formula; symmetry; case; method; energy of a vacancy of N with the RPA's correction [eV]
orthorhombic beryllium silicon nitride; -; neutral vacancy on the N sublattice (VN); r²SCAN with the RPA's correction; 6.35
Ti3CN2; Immm; neutral N vacancy; r²SCAN with the RPA's correction; 2.81
Ti4MoN5; I4/m; neutral N vacancy; r²SCAN with the RPA's correction; 1.29
ordered Hf0.25Ti0.75N; Pm-3m; neutral vacancy on the N sublattice (VN); r²SCAN with the RPA's correction; 2.73
MgZrN2; R-3m; neutral vacancy on the N sublattice (VN); r²SCAN with the RPA's correction; 3.67
Sr3BN3; P4/mmm; neutral vacancy on the N sublattice (VN); r²SCAN with the RPA's correction; 2.54
KZr2N3; I4/mmm; neutral N vacancy; r²SCAN with the RPA's correction; 3.61
CaZrN2; R-3m; neutral vacancy on the N sublattice (VN); r²SCAN with the RPA's correction; 3.17